DFT results

## Hg2Nb2O7 [Ima2, orthorhombic]
HSE06 results
computed band gap: 2.1 eV
lab value: Hg2Nb2O7 (Fd-3m): band gap = 1.8 eV (n-type electrode)